Calculated properties

SiC (P63mc), N on Si's site at the single Shockley stacking fault (4,2) on (0001), 6H polytype, Zhdanov numbers counted towards the Si face, charge +1
functional: r2SCAN
remark: not checked against measurements
dopant segregation energy at the site closest to the fault plane, taken from the side of the polar fault with the lower dopant energy, negative values meaning segregation is favored: 0.096 eV
minimum segregation energy over sites near the planar fault, for the side of the polar fault on which the defect has the lower energy, negative if bound to the fault: 0.046 eV